Calculated properties

Q: What does HSE06 hybrid DFT give for the (110) surface of Heusler YCu2In (Fm-3m) (4.6 Å film) (remark: doubtful: it includes the strain energy of another functional's geometry)?
A: The surface energy per unit area is 1.24 J/m2.

Task: estimate the DFT (PBEsol) result for a selenium-for-phosphorus substitution (SeP) in palladium triphosphide (Im-3, #204) (site fraction 1/24).
Answer: mean density of states in a window of roughly ±0.4 eV centred on EF 0.381 states/eV per atom